Formula & Functional & Interfacial energy [J/m2] \\
\hline
Au$_{2}$Pb/Ge(110) Schottky junction & DFT-r2SCAN & 0.51 \\